Calculated properties

a-InGaZnO (In:Ga:Zn = 4:2:3), Zn atom (neighbours O at 1.90, 1.90 and 2.07 Å; nearest metal In at 2.89 Å; 2.14 Å from the defect) at an O vacancy (charge +1; the missing O was bonded to 1 In, 1 Ga and 1 Zn; nearest metals In at 1.5 Å, Zn at 2.1 Å, Zn at 2.8 Å, Ga at 3.2 Å and Ga at 3.4 Å) by HSE06 on r²SCAN geometries (remark: not checked against measurements; a learned potential made the glass; the isotropic part lacks core polarization; this form is never the stable one in HSE06) => isotropic ⁶⁷Zn hyperfine coupling constant 53.9 MHz, principal value of A(⁶⁷Zn) with the smallest magnitude 48.3 MHz, intermediate-magnitude principal value of the ⁶⁷Zn hyperfine tensor 50.8 MHz, principal ⁶⁷Zn hyperfine coupling constant of largest magnitude 62.6 MHz
InGaZnO₄ in a low-density amorphous state at 4.75 g/cm³, Zn atom (neighbours O at 1.89, 1.93, 2.03 and 2.04 Å; nearest metal In at 2.90 Å; 4.15 Å from the defect) at interstitial H (charge 0; as H on metal; nearest metals In at 2.3 Å, In at 2.5 Å, In at 2.6 Å, Ga at 2.7 Å and In at 2.8 Å) by r2SCAN (remark: a learned potential made the glass; the structure isn't a minimum in HSE06; the isotropic part lacks core polarization; this form is never the stable one in HSE06) => isotropic ⁶⁷Zn hyperfine coupling constant 16.8 MHz, principal value of A(⁶⁷Zn) with the smallest magnitude 14.9 MHz, intermediate-magnitude principal value of the ⁶⁷Zn hyperfine tensor 15.4 MHz, principal ⁶⁷Zn hyperfine coupling constant of largest magnitude 20.1 MHz
amorphous In-Ga-Zn oxide (In:Ga:Zn = 1:2:1), Zn atom (neighbours O at 1.96, 1.96, 1.99 and 2.07 Å; nearest metal Ga at 3.00 Å; 4.67 Å from the defect) at an O vacancy (charge +1; the missing O was bonded to 1 In and 2 Ga; nearest metals Ga at 1.8 Å, Ga at 2.3 Å, In at 3.3 Å, In at 3.3 Å and Ga at 3.5 Å) by LAK on r²SCAN geometries (remark: not checked against measurements; a learned potential made the glass; the isotropic part lacks core polarization; this form is never the stable one in HSE06) => isotropic ⁶⁷Zn hyperfine coupling constant 21.7 MHz, principal value of A(⁶⁷Zn) with the smallest magnitude 20.7 MHz, intermediate-magnitude principal value of the ⁶⁷Zn hyperfine tensor 21.0 MHz, principal ⁶⁷Zn hyperfine coupling constant of largest magnitude 23.2 MHz
amorphous Ga-Zn-O with Ga:Zn = 1:5, Zn atom (neighbours O at 1.92, 1.95 and 1.96 Å; nearest metal Zn at 2.53 Å; 2.18 Å from the defect) with the most spin in its sphere at an O vacancy (charge +1; the missing O was bonded to 5 Zn; nearest metals Zn at 2.2 Å, Zn at 2.2 Å, Zn at 2.3 Å, Zn at 2.4 Å and Zn at 2.7 Å) by LAK on r²SCAN geometries (remark: not checked against measurements; a learned potential made the glass; it may ionize in a larger cell; the isotropic part lacks core polarization; this form is never the stable one in HSE06) => isotropic ⁶⁷Zn hyperfine coupling constant 241 MHz, principal value of A(⁶⁷Zn) with the smallest magnitude 229 MHz, intermediate-magnitude principal value of the ⁶⁷Zn hyperfine tensor 233 MHz, principal ⁶⁷Zn hyperfine coupling constant of largest magnitude 261 MHz
amorphous In-Ga-Zn oxide (In:Ga:Zn = 1:3:6), Zn atom (neighbours O at 1.89, 1.93, 2.01 and 2.05 Å; nearest metal In at 3.08 Å; 4.38 Å from the defect) at an O vacancy (charge +1; the missing O was bonded to 1 Ga and 3 Zn; nearest metals Ga at 1.7 Å, Zn at 2.1 Å, Zn at 2.4 Å, Zn at 2.7 Å and Zn at 3.3 Å) by HSE06 on r²SCAN geometries (remark: not checked against measurements; a learned potential made the glass; the isotropic part lacks core polarization; this form is never the stable one in HSE06) => isotropic ⁶⁷Zn hyperfine coupling constant 21.8 MHz, principal value of A(⁶⁷Zn) with the smallest magnitude 20.9 MHz, intermediate-magnitude principal value of the ⁶⁷Zn hyperfine tensor 21.1 MHz, principal ⁶⁷Zn hyperfine coupling constant of largest magnitude 23.5 MHz
amorphous Ga-Zn-O with Ga:Zn = 1:2, Zn atom (neighbours O at 1.89, 1.90, 2.06, 2.22 and 2.39 Å; nearest metal Ga at 2.75 Å; 2.97 Å from the defect) at interstitial H (charge 0; as H on metal; nearest metals Zn at 1.7 Å, Zn at 1.9 Å, Zn at 2.9 Å, Zn at 3.0 Å and Ga at 3.1 Å) by HSE06 on r²SCAN geometries (remark: a learned potential made the glass; the isotropic part lacks core polarization; this form is never the stable one in HSE06) => isotropic ⁶⁷Zn hyperfine coupling constant -8.9 MHz, principal value of A(⁶⁷Zn) with the smallest magnitude -8.3 MHz, intermediate-magnitude principal value of the ⁶⁷Zn hyperfine tensor -8.6 MHz, principal ⁶⁷Zn hyperfine coupling constant of largest magnitude -9.9 MHz
amorphous Ga-Zn-O with Ga:Zn = 2:1, Zn atom (neighbours O at 1.95, 1.96, 2.03 and 2.46 Å; nearest metal Zn at 3.01 Å; 2.07 Å from the defect) at an O vacancy holding one H (charge 0; as H on metal; the missing O was bonded to 2 Ga and 2 Zn; nearest metals Ga at 1.9 Å, Zn at 2.1 Å, Ga at 2.1 Å, Zn at 3.2 Å and Ga at 3.2 Å) by LAK on r²SCAN geometries (remark: not checked against measurements; a learned potential made the glass; the isotropic part lacks core polarization; this form is never the stable one in HSE06) => isotropic ⁶⁷Zn hyperfine coupling constant 44.2 MHz, principal value of A(⁶⁷Zn) with the smallest magnitude 40.8 MHz, intermediate-magnitude principal value of the ⁶⁷Zn hyperfine tensor 41.2 MHz, principal ⁶⁷Zn hyperfine coupling constant of largest magnitude 50.5 MHz
a-InGaZnO (In:Ga:Zn = 1:3:2), Zn atom (neighbours O at 2.02, 2.07, 2.12, 2.12 and 2.15 Å; nearest metal Zn at 3.02 Å; 4.41 Å from the defect) at interstitial H (charge 0; as H on metal; nearest metals Zn at 1.6 Å, Ga at 2.5 Å, Zn at 2.8 Å, Ga at 3.0 Å and In at 3.2 Å) by r2SCAN (remark: a learned potential made the glass; the structure isn't a minimum in HSE06; the isotropic part lacks core polarization; this form is never the stable one in HSE06) => isotropic ⁶⁷Zn hyperfine coupling constant -5.0 MHz, principal value of A(⁶⁷Zn) with the smallest magnitude -4.3 MHz, intermediate-magnitude principal value of the ⁶⁷Zn hyperfine tensor -4.9 MHz, principal ⁶⁷Zn hyperfine coupling constant of largest magnitude -5.7 MHz
amorphous In-Zn-O with In:Zn = 1:3, Zn atom (neighbours O at 1.90, 2.06, 2.09 and 2.10 Å; H at 1.72 Å; nearest metal Zn at 2.86 Å; 1.72 Å from the defect) at interstitial H (charge 0; as H on metal; nearest metals Zn at 1.7 Å, Zn at 2.0 Å, Zn at 2.0 Å, Zn at 2.7 Å and Zn at 3.1 Å) by r2SCAN (remark: a learned potential made the glass; the structure isn't a minimum in HSE06; the isotropic part lacks core polarization; this form is never the stable one in HSE06) => isotropic ⁶⁷Zn hyperfine coupling constant 33.3 MHz, principal value of A(⁶⁷Zn) with the smallest magnitude 19.8 MHz, intermediate-magnitude principal value of the ⁶⁷Zn hyperfine tensor 30.6 MHz, principal ⁶⁷Zn hyperfine coupling constant of largest magnitude 49.5 MHz
amorphous In-Ga-Zn oxide (In:Ga:Zn = 1:1:2), Zn atom (neighbours O at 1.83, 1.93 and 2.02 Å; nearest metal Zn at 2.65 Å; 6.43 Å from the defect) at an O vacancy holding one H (charge 0; as H on metal; the missing O was bonded to 1 In, 1 Ga and 2 Zn; nearest metals Zn at 1.9 Å, Ga at 2.0 Å, In at 2.1 Å, Zn at 2.3 Å and Zn at 3.4 Å) by r2SCAN (remark: not checked against measurements; a learned potential made the glass; it may ionize in a larger cell; the isotropic part lacks core polarization; this form is never the stable one in HSE06) => isotropic ⁶⁷Zn hyperfine coupling constant 21.1 MHz, principal value of A(⁶⁷Zn) with the smallest magnitude 17.3 MHz, intermediate-magnitude principal value of the ⁶⁷Zn hyperfine tensor 20.3 MHz, principal ⁶⁷Zn hyperfine coupling constant of largest magnitude 25.6 MHz
a-InGaZnO (In:Ga:Zn = 5:1:6), Zn atom (neighbours O at 1.94, 1.95, 1.96 and 2.21 Å; H at 1.78 Å; nearest metal Zn at 2.96 Å; 1.78 Å from the defect) at interstitial H (charge 0; as H on metal; nearest metals Zn at 1.8 Å, Zn at 1.8 Å, In at 2.1 Å, Zn at 2.9 Å and In at 3.5 Å) by HSE06 on r²SCAN geometries (remark: a learned potential made the glass; the structure isn't a minimum in HSE06; the isotropic part lacks core polarization; this form is never the stable one in HSE06) => isotropic ⁶⁷Zn hyperfine coupling constant -32.0 MHz, principal value of A(⁶⁷Zn) with the smallest magnitude -22.8 MHz, intermediate-magnitude principal value of the ⁶⁷Zn hyperfine tensor -30.4 MHz, principal ⁶⁷Zn hyperfine coupling constant of largest magnitude -42.8 MHz
amorphous In-Zn-O with In:Zn = 1:2, Zn atom (neighbours O at 1.91, 1.92 and 1.95 Å; nearest metal In at 2.84 Å; 1.73 Å from the defect) at an O vacancy (charge +1; the missing O was bonded to 2 In and 1 Zn; nearest metals Zn at 1.7 Å, In at 1.8 Å, In at 2.3 Å, In at 3.3 Å and Zn at 3.6 Å) by LAK on r²SCAN geometries (remark: not checked against measurements; a learned potential made the glass; the isotropic part lacks core polarization; this form is never the stable one in HSE06) => isotropic ⁶⁷Zn hyperfine coupling constant 126 MHz, principal value of A(⁶⁷Zn) with the smallest magnitude 114 MHz, intermediate-magnitude principal value of the ⁶⁷Zn hyperfine tensor 117 MHz, principal ⁶⁷Zn hyperfine coupling constant of largest magnitude 147 MHz
a-InGaZnO (In:Ga:Zn = 1:4:1), Zn atom (neighbours O at 1.86, 1.93 and 2.20 Å; nearest metal Ga at 2.62 Å; 1.65 Å from the defect) with the most spin in its sphere at an O vacancy (charge +1; the missing O was bonded to 1 Ga and 2 Zn; nearest metals Zn at 1.6 Å, Ga at 2.0 Å, Zn at 2.2 Å, Ga at 3.2 Å and In at 3.6 Å) by LAK on r²SCAN geometries (remark: not checked against measurements; a learned potential made the glass; the isotropic part lacks core polarization; this form is never the stable one in HSE06) => isotropic ⁶⁷Zn hyperfine coupling constant 341 MHz, principal value of A(⁶⁷Zn) with the smallest magnitude 326 MHz, intermediate-magnitude principal value of the ⁶⁷Zn hyperfine tensor 331 MHz, principal ⁶⁷Zn hyperfine coupling constant of largest magnitude 366 MHz
amorphous In-Zn-O with In:Zn = 1:5, Zn atom (neighbours O at 1.94, 1.98 and 2.02 Å; H at 1.68 Å; nearest metal Zn at 2.97 Å; 1.68 Å from the defect) at interstitial H (charge 0; as H on metal; nearest metals Zn at 1.7 Å, Zn at 1.7 Å, In at 2.8 Å, Zn at 3.0 Å and In at 3.0 Å) by LAK on r²SCAN geometries (remark: a learned potential made the glass; the structure isn't a minimum in HSE06; the isotropic part lacks core polarization; this form is never the stable one in HSE06) => isotropic ⁶⁷Zn hyperfine coupling constant -6.3 MHz, principal value of A(⁶⁷Zn) with the smallest magnitude 1.3 MHz, intermediate-magnitude principal value of the ⁶⁷Zn hyperfine tensor -9.3 MHz, principal ⁶⁷Zn hyperfine coupling constant of largest magnitude -11.1 MHz
a-InGaZnO (In:Ga:Zn = 1:1:4), Zn atom (neighbours O at 1.95, 1.96 and 1.97 Å; nearest metal Zn at 2.84 Å; 2.08 Å from the defect) with the most spin in its sphere at an O vacancy (charge +1; the missing O was bonded to 4 Zn; nearest metals Zn at 1.9 Å, Zn at 2.1 Å, Zn at 2.3 Å, Zn at 3.1 Å and In at 3.5 Å) by r2SCAN (remark: not checked against measurements; a learned potential made the glass; the isotropic part lacks core polarization; this form is never the stable one in HSE06) => isotropic ⁶⁷Zn hyperfine coupling constant 236 MHz, principal value of A(⁶⁷Zn) with the smallest magnitude 227 MHz, intermediate-magnitude principal value of the ⁶⁷Zn hyperfine tensor 227 MHz, principal ⁶⁷Zn hyperfine coupling constant of largest magnitude 254 MHz
a-InGaZnO (In:Ga:Zn = 2:2:1), Zn atom (neighbours O at 1.94, 2.00, 2.03, 2.07 and 2.12 Å; nearest metal Ga at 2.72 Å; 3.64 Å from the defect) at interstitial H (charge 0; as H on metal; nearest metals Zn at 1.7 Å, Ga at 1.9 Å, In at 2.9 Å, Ga at 3.1 Å and In at 3.1 Å) by LAK on r²SCAN geometries (remark: a learned potential made the glass; the structure isn't a minimum in HSE06; the isotropic part lacks core polarization; this form is never the stable one in HSE06) => isotropic ⁶⁷Zn hyperfine coupling constant -4.5 MHz, principal value of A(⁶⁷Zn) with the smallest magnitude -1.5 MHz, intermediate-magnitude principal value of the ⁶⁷Zn hyperfine tensor -4.7 MHz, principal ⁶⁷Zn hyperfine coupling constant of largest magnitude -7.2 MHz